Simulation summary

- amorphous oxide of Ga and Zn in the atomic ratio 1:1, O atom (bonded to 2 Ga and 2 Zn; 2.51 Å from the defect) at interstitial H (charge -1; as H on metal; nearest metals Ga at 1.6 Å, Zn at 2.2 Å, Ga at 2.5 Å, Zn at 2.9 Å and Zn at 3.0 Å): r2SCAN (remark: not checked against measurements; a learned potential made the glass; usually not the lowest form at this charge; without the cell's charged background, about 0.2 eV higher per unit of positive charge; with the core hole its sign may differ) initial-state O 1s binding-energy shift (relative to its element's mean in the defect-free film) 0.26 eV, initial-state O 1s binding-energy shift (relative to the same atom without the defect) -0.62 eV
- amorphous SiO2 surface model (OH coverage = 4.1 nm⁻²), band of the bend of OH bonded to Hf and Si (mixed with the Si-O stretch of O bonded to Hf and Si; one mode per cell) at the reacting site after the step O-H* + O-Hf(OH)3* → (O)2Hf(OH)2* + H2O (earlier: HfCl4 binds at O-H and loses Cl as HCl, then H2O replaces the grafted group's Cl with OH, releasing HCl (three times)), 1.5 nm² per periodic cell: rev-vdW-DF2 (remark: not checked against measurements; one small patch, and a learned potential made the glass; the product may have lower forms) infrared intensity (per cell, field normal to the surface) 15 km/mol
- TiCl4 adsorbed on Al-terminated γ-TiAl(110) precovered with 3.7 CH3CH(CH2)CH3 per nm², slab cell with a surface area of 1.37 nm²: RPBE//rev-vdW-DF2 (remark: the same calculation in rev-vdW-DF2 missed its lab check on clean surfaces; the layer rearranges into a higher form than its reference, and a lower one may exist; may include a further rebuilding of the surface) adsorption energy (negative if bound) 1.73 eV, change in adsorption energy from the clean surface (positive if weaker) 3.00 eV
- NH2 on 4H-SiC(000-1) terminated by one H atom per surface C atom, coverage 1.02 per nm², reacted: NH3 (with H from the surface, unbound): HSE06-D3//r2SCAN+rVV10 (remark: not checked against measurements; other products may be lower) reactive adsorption energy from the gas (negative if exothermic) -0.65 eV
- polar Pca2₁ phase of HfO2 with 6.25 cat.% Al and 6.25 cat.% Nb, (001) film, 0% biaxial strain, Hf28Al2Nb2O64 SQS cell, homogeneous polarization switching with polar and spacer layers interchanged: r2SCAN (remark: the same calculation in r2SCAN+rVV10 missed its lab check; real films switch at far lower fields) intrinsic coercive field from the path's steepest slope (forward) 22.4 MV/cm, intrinsic coercive field from the path's steepest slope (backward) 20.2 MV/cm
- monoclinic ZrO2 (P21/c), Ru on Zr's site, charge +2, spin 1, about C1 symmetry, nucleus: O with 1 Ru at 1.99 Å and 2 Zr at 2.12 to 2.13 Å, 1.99 Å from the atom with the most spin: HSE06 (remark: the ground state is unsure) isotropic ¹⁷O hyperfine coupling a -4.43 MHz, axial ¹⁷O hyperfine coupling b (A∥ = a + 2b) -4.18 MHz, quadrupole coupling eQVzz/h of ¹⁷O -6.60 MHz, field-gradient asymmetry η 0.23, net spin on the atom (in its Voronoi cell) 0.038 electrons, net s spin on the atom (in its PAW sphere) 0.001 electrons
- bare Cu(110), ordered monolayer of the amine C10H6F17N (R-NH2 → RNH2*, R = 1H,1H,2H,2H-perfluorodecyl), 3.19 molecules per nm², 2 per cell: rev-vdW-DF2 (remark: this kind of calculation missed its lab check) monolayer thickness (from the uncoated surface's top atom to the molecules', not counting H) 12.6 Å
- Ge(100)-(2×1), with one H on each dimer atom, reaction Ge-H* + WF6 → Ge-F* + WHF5 (ligand's swap with surface hydrogen), 1.28 nm² cell: RPBE//r2SCAN+rVV10 (remark: not checked against measurements) adsorption energy before reaction (negative if bound) 0.20 eV, reaction energy (from the separated reactants to the separated products) 1.16 eV, reaction energy (from the separated reactants to the adsorbed products, before desorption) 1.34 eV, desorption energy of the gaseous product -0.18 eV
- monoclinic (P21/c) ZrO2 with Si on 3.12% of the cation sites and Ti on 3.12% of the cation sites, stress-free, one quasi-random Zr30SiTiO64 cell: r2SCAN+rVV10 effective coordination number of Si 4.0, mean bond length of Si 1.668 Å, effective coordination number of Zr 6.6, mean bond length of Zr 2.136 Å, effective coordination number of Ti 5.0, mean bond length of Ti 1.966 Å
- monoclinic hafnium(IV) oxide (P21/c, no. 14), (S_{O} + H_{i}) complex, O site in a shell of 3 Hf, mean radius 2.08 Å, charge states +3 and +2 with net moments of 0 μB and 1 μB respectively: r2SCAN (remark: it has rearranged away from the named sites; one charge is never the lowest (negative U); such values missed their lab check) relaxation energy (charge +3, from the geometry of charge +2) 2.00 eV, Huang Rhys factor (charge +3, from the geometry of charge +2) 36, effective phonon energy (charge +3, along the +3/+2 configuration coordinate) 52 meV, relaxation energy (charge +2, from the geometry of charge +3) 2.26 eV, Huang Rhys factor (charge +2, from the geometry of charge +3) 77, effective phonon energy (charge +2, along the +3/+2 configuration coordinate) 27 meV
- the aqueous oxidation of the Ge-Ge bond of Ge(OH)3-GeH3 (a cluster model of germanium) by H2O2 with HCl, 3 further explicit waters, etchant at 1 mol/L, its parts already together, an alternative to the lowest path found, multistep oxidation: PBE0-D3(BJ)/SMD//B3LYP-D4 (remark: this method missed its lab check; ωB97M-V's barriers for Ge and SiGe are far above those from measured etch rates) Gibbs energy barrier at 25 °C (largest rise from the reactants or any minimum reached first) 98.1 kJ/mol
- adsorbed PH3 on bare Nb(110), molecularly adsorbed at 0.81 per nm²: r2SCAN+rVV10 (remark: this method missed its lab check; partly dissociated, with a bond stretched by over 18%; at best metastable, as a reacted form is lower in r2SCAN+rVV10) adsorption energy (negative if bound) -2.09 eV
- wurtzite aluminium nitride, (Y_{Al} + N_{i}) complex, charge +1, spin 1, about C1 symmetry, nucleus: N with 1 N at 1.25 Å, 2 Al at 1.88 to 1.95 Å and 1 Y at 2.39 Å, part of the defect, 1.25 Å from the atom with the most spin: r2SCAN on HSE06 geometries (remark: in a test radical the isotropic part was over 25% off the all-electron value) isotropic ¹⁴N hyperfine coupling a 15.8 MHz, axial ¹⁴N hyperfine coupling b (A∥ = a + 2b) -9.53 MHz
- Ru(0001)-(2×2) with 0.25 ML of O in hcp sites, F atom (bonded to C) of intact adsorbed CH2F2, 0.99 nm⁻² coverage: PBEsol ΔSCF on r2SCAN+rVV10 geometries (remark: not checked against measurements) core-level F 1s binding-energy shift (relative to F bonded to C in gaseous CH2F2, after adding the adsorbate-free surface's work function) -1.00 eV
- dissociation of SiBr2I2* into SiBrI2* and Br* on the Si-terminated HfSi(210) surface (lattice parameters b < c < a): optB88-vdW//rev-vdW-DF2 (remark: not checked against measurements; an adsorbate has partly split) reaction energy (each species adsorbed separately) -0.46 eV
- OH/H-terminated Si(100)-(2×1) (one of each per dimer, all OH on the same side of the dimer row), band of the bend of OH bonded to Si (mixed with the Si-O stretch of OH bonded to Si; 2 modes per cell) at the reacting site before the step O-H* + Hf(NEtMe)4 → O-Hf(NEtMe)3* + HNEtMe, 1.2 nm² per periodic cell: r2SCAN+rVV10 share of the named motion in the band 68 %
- CH3CHCH2* on Al-terminated NiAl(100): r2SCAN+rVV10//rev-vdW-DF2 (remark: the same calculation in rev-vdW-DF2 missed its lab check on binding energies) harmonic free energy of adsorption at 10 Pa (200 °C) -0.52 eV, harmonic free energy of adsorption at 10 Pa (300 °C) -0.25 eV, harmonic free energy of adsorption at 10 Pa (400 °C) 0.02 eV
- zinc-blende gallium monophosphide (F-43m, no. 216), Ga_{P} center, spin state with total moment 1 μB for defect charge -1 and 0 μB for defect charge -2: HISS (remark: such values missed their lab check) emission width at 0 K (electron capture at charge -1) 0.22 eV, emission width at 0 K (hole capture at charge -2) 0.20 eV
- indium gallium zinc oxide (P2/m, no. 10), (N_{O} + N_{O}) complex, Ga and Zn ordered in rows, charge +2, spin 1, on the O site with 2 Ga and 2 Zn at a mean 1.99 Å and the O site with 3 In and 1 Zn at a mean 2.12 Å, about C1 symmetry, nucleus: O with 2 Ga at 1.85 to 2.13 Å and 2 Zn at 2.03 to 2.04 Å, 4.04 Å from the atom with the most spin: HSE06 (remark: the ground state is unsure) net p spin on the atom (in its PAW sphere) 0.009 electrons
- diffusion of the pair of substitutional Mn and a vacancy on Si sites along the (114)[1-10] symmetric tilt grain boundary in C11b MoSi2: r2SCAN (remark: not checked against measurements) segregation energy from the same defect in bulk MoSi2 (negative if bound) -3.47 eV
- individual S atom on a defect-free, free-standing trigonal prismatic (1H) MoS2 monolayer: RPBE-D3(0) on r2SCAN+rVV10 geometries (remark: r2SCAN+rVV10 missed the one such barrier measured; bonds of the sheet break open; the guest pulls one of the sheet's atoms from its place; changing places with one of the sheet's atoms may be far easier; partly strain, at r2SCAN+rVV10's lattice constant) energy relative to the free atom (at the transition state for passing through) 3.31 eV
- amorphous oxide of In and Ga in the atomic ratio 1:5, H atom (neighbours Ga at 1.71 Å (which has 4 O), Ga at 1.74 Å (4 O); nearest O at 2.27 and 2.34 Å) at an O vacancy with one H 2.9 Å away (charge -1; as H on metal; the missing O was bonded to 4 Ga; the metals nearest to the vacant site are Ga at 1.4 Å, Ga at 1.5 Å, Ga at 2.4 Å, Ga at 3.5 Å and Ga at 3.8 Å): r2SCAN (remark: such values missed their lab check, which had only other elements; a learned potential made the glass; metals trap two of the electrons, and in HSE06 such forms are almost never as stable as charge +1) quadrupole coupling C_Q of ²H 0.047 MHz, field-gradient asymmetry η 0.88
- a-Si3N4 with NH2 and NH (reconstructed) + 3.4 HCl nm⁻², recoil ejection of NH3 from the surface, NH3 launched as a whole with 4.206 eV along the outward normal, its N having 1 bond to surface Si and lying 2.00 Å below the outermost atom, 1.16 nm² surface cell, T = 0 K, single trajectory: r2SCAN molecular dynamics (remark: may be off, as the trajectory didn't conserve energy well; a learned potential made the glass) gain in potential energy (at 8.12 fs) 1.16 eV, gain in potential energy (at 18.6 fs) 2.40 eV, gain in potential energy (at 32.1 fs) 3.17 eV, gain in potential energy (at 50.1 fs) 3.37 eV, gain in potential energy (at 74.02 fs) 3.01 eV, gain in potential energy (at 98.02 fs) 3.00 eV
- alpha-aluminum(III) oxide, (C_{O} + V_{O}) complex, M_tot = 1 μ_B at q = +1, M_tot = 0 μ_B at q = 0, metastable state at q = +1: HSE06 (remark: such values missed their lab check) emission width at 0 K (electron capture at charge +1) 0.70 eV, emission width at 0 K (hole capture at charge 0) 0.72 eV